According to r²SCAN, a Ga atom (bonded to 4 O; 2.47 Å from the defect) at interstitial H (charge -1; as a hydroxyl; nearest metals Ga at 2.5 Å, In at 2.6 Å, Zn at 2.8 Å, In at 3.0 Å and In at 3.1 Å) in amorphous InGaZnO4 with a low mass density of 5.24 g cm⁻³ (remark: not checked against measurements; a learned potential made the glass; metals trap two of the electrons, and in HSE06 such forms are almost never as stable as charge +1; without the cell's charged background, about 0.2 eV higher per unit of positive charge; with the core hole its sign may differ) has an initial-state Ga 1s binding-energy shift (relative to its element's mean in the defect-free film) of -0.46 eV and an initial-state Ga 1s binding-energy shift (relative to the same atom without the defect) of 0.28 eV.